[r2SCAN+rVV10] hydroxylated α-cristobalite SiO2(101) (single silanols, 4.9 OH/nm²), band of the bend of OH bonded to Si (mixed with the Si-O stretch of OH bonded to Si; motion of the slab's own bonds; 5 modes per cell) at the reacting site after the step O-SiMe3* + BCl3 → O-BCl2* + SiMe3Cl (earlier: SiMe3(NMe2) binds at O-H and loses NMe2 as HNMe2), simulation cell of 1.6 nm² (remark: such values missed their lab check in r2SCAN+rVV10; the product may have lower forms): ν̃_harm of the band's lowest-wavenumber component = 847 cm-1, maximum harmonic wavenumber among the band's modes = 914 cm-1, harmonic vibrational frequency for an electric field normal to the surface = 907 cm-1, harmonic vibrational wavenumber for polarisation in the surface plane = 869 cm-1
[TASK on r2SCAN geometries] bulk InN (P63mc) in which tin occupies 6.25% of the indium positions (impurity density 2.0×10²¹ cm⁻³), periodic dopants in the neutral charge state, lattice vectors of the r2SCAN-relaxed undoped host, spin-orbit effects omitted (remark: the same calculation in HSE06 missed its lab check): Fermi level position above the VBM = 2.474 eV, doping-induced increase in optical bandgap = 2.163 eV, electron conductivity effective mass = 0.525 m_e, intraband plasma frequency = 2.29 eV
[RPBE on r2SCAN geometries] Ti2AlC (P6_3/mmc), gold diffusion by exchange with a vacancy, substituting for Al, as a complex with a vacant Al site (remark: the same calculation in r2SCAN missed its lab check; diffusion in real samples may be far faster): equilibrium-vacancy diffusion activation energy with μ_Al set to bulk Al = 3.43 eV
[LAK on r2SCAN geometries] In-Ga-Zn oxide (amorphous, 3:1:1 metal atomic ratio), O atom (bonded to 1 In and 2 Ga at 1.82 to 2.25 Å), defect-free, melt-quenched sample 7 (remark: such values missed their lab check; a learned potential made the glass): C_Q (e²qQ/h) of ¹⁷O = 3.63 MHz
[r2SCAN + T-matrix and Boltzmann transport] IGZO (ZnInGaO4) (R3m), platinum replacing indium, ordered model, q = +1, n_def = 1×10²⁰ cm⁻³, T = 300 K, BTE-RTA without phonon-carrier scattering (remark: this method missed its lab check on dopants that give free carriers; the defect's scattering is probably a little low; the real, disordered material conducts heat much less well): Λph at 50% cumulative κph = 180 nm
[PBEsol ΔSCF on r2SCAN+rVV10 geometries] bare (-111) surface of monoclinic HfO2, Nb atom (in Cl4Nb; bonded to 4 Cl, and to 2 O of the surface) of reacted NbCl5 (split into Cl4Nb (on Hf and O) and Cl (on Hf)), adsorbed at a surface density of 0.76 × 10¹⁴ per cm² (remark: not checked against measurements; other products may be lower; less sure, as electrons probably drifted into a level that the hole pulls down; less sure for a transition metal in a compound): ΔBE(Nb 3d5/2) vs. gas-phase NbCl5 (reference Nb bonded to 5 Cl) = -1.96 eV
[HSE06] 4H-carborundum, phosphorus–vacancy complex (P_Si–v_Si), one Si(h) and one Si(k) site, total magnetic moment 3 μB in charge state 0 and 2 μB in charge state -1, metastable configuration for charge -1 (remark: the spin is unsure; such values missed their lab check): FWHM at 0 K of the luminescence from electron capture by a centre of charge 0 = 0.33 eV, photoluminescence linewidth at 0 K for recombination of a valence-band hole with the defect in charge state -1 = 0.35 eV
[r2SCAN on r2SCAN+rVV10 geometries] bare Mo(110), C atom (bonded to 3 H and O; one of 3 alike) of intact adsorbed SiPh(OMe)3, coverage 0.65 per nm²: ground-state Bader charge of C = 0.39 e, q_Bader(C) with the core hole (hole charge included) = -0.67 e, Bader electrons gained by the adsorbate upon core-hole creation (overestimates the charge transfer) = 0.55, range of initial-state C 1s core-level shifts among like atoms (max − min) = 0.12 eV
[r2SCAN] H-capped Si(110) (one H per first-layer Si) functionalized with 2.4 F per nm² by displacement of H, recoil ejection of SiF from the surface, SiF recoiling as a unit along the outward normal, bound to the surface by 3 Si–Si bonds, its Si initially 1.31 Å below the uppermost atom, 1.25 nm² supercell at 0 K: mean Si-Si anchoring bond length, pre-kick = 2.34 Å, length of the group's internal Si-F bond before the kick = 1.63 Å, Q_Bader(group) before recoil = -0.15 e
[binary-encounter-Bethe (BEB) theory on Hartree-Fock orbitals with an ωB97M-V threshold] gaseous PHBr2, name: dibromophosphine (remark: this method missed its lab check): peak value of the total electron ionisation cross-section Q_ion = 11.6 Å²
[transition-state theory on PBEsol] single silver adatom at an A-type step, with its square microfacet, on Ti(0001) (remark: the same calculation in r2SCAN+rVV10 missed its lab check on barriers; the prefactor is assumed, and may be tenfold off): Γex per path for step descent at 25 °C = 50000 s⁻¹, Γex per path for step descent at 100 °C = 1.6e+06 s⁻¹, Γex per path for step descent at 250 °C = 8.2e+07 s⁻¹, Γex per path for step descent at 400 °C = 7.3e+08 s⁻¹
[HSE06] germanium-I, carbon at an interstitial site, at the measured lattice, charge +1, spin 1/2, about C2v symmetry, nucleus: Ge with 4 Ge at 2.44 to 2.45 Å, 7.31 Å from the atom with the most spin, mean of 4 alike: local spin population from Voronoi analysis = 0.004 electrons, net p-electron spin within the atom's projector augmented-wave sphere = 0.002 electrons
[r2SCAN] KTaO3 (Pm-3m), cubic perovskite structure, in tension along [110], other stresses relaxed (remark: run without spin, though a magnetic state lies lower at the highest stress; past the first instability in r2SCAN): energy relative to the unstrained structure at 30% tensile strain = 800.6 meV atom⁻¹, energy relative to the unstrained structure at 32.5% tensile strain = 911.7 meV atom⁻¹, energy relative to the unstrained structure at 35% tensile strain = 1025.1 meV atom⁻¹, energy relative to the unstrained structure at 37.5% tensile strain = 1139.7 meV atom⁻¹, energy relative to the unstrained structure at 40% tensile strain = 1254.1 meV atom⁻¹, energy relative to the unstrained structure at 42.5% tensile strain = 1367.6 meV atom⁻¹
[HSE06//r2SCAN+rVV10] initially unpassivated InP(110) with chlorine adsorbed to an areal density of 2.7 atoms/nm², reaction 1/2 Cl2(g) → Cl(surface), cell area 1.47 nm² (remark: r2SCAN+rVV10 missed its lab check on metals; a rebuilt layer, which a real surface needn't reach): average ΔE of reaction over the coverage range from zero to the present coverage = -1.81 eV, average reaction energy from 1.4 per nm² to this coverage = -2.06 eV
[one-shot HSE06 on r2SCAN+rVV10 orbitals and geometries] a free-standing (101) film of 6 cation layers cut from tetragonal (P42/nmc) HfO2, indexed on a 3.6 × 3.6 × 5.2 Å cell, with 2 H2O taken up on each face, doped with 1 La for Hf and 1 interstitial H per 45 Å² cell, dopants in the second cation layer at the face with the lower vacuum level before doping (remark: not checked against measurements; the doped film is only metastable; sensitive to the arrangement of H; the k-mesh can miss a band edge): ionisation energy at the face with the higher vacuum level before doping = 7.72 eV, IE on the side of the slab with the lower vacuum level before doping = 6.78 eV, EA of the face with the higher vacuum level before doping = 2.06 eV, EA, face with the lower undoped vacuum level = 1.12 eV, calculated band gap (counting any surface states) = 5.66 eV
[PBEsol on r2SCAN geometries] NiSi (Pnma), K migration by the vacancy mechanism, on Si's site, paired with a vacancy of Si, axes b < a < c (remark: not checked against measurements; the host rearranges differently round the pair and the lone vacancy): Eb(solute–vacancy), with Eb > 0 for attraction = 0.91 eV